DFT results

## monoclinic cobalt diarsenide(001) slab, slab thickness = 10.6 Å
PBE results
work function Φ: 4.6 eV

## BiSb$_{3}$Se$_{2}$Te$_{4}$ (space group Cm), atomically thin sheet, 1 layer thick
PBE+D3(BJ) results
m$_{e}$*: 0.10 mₑ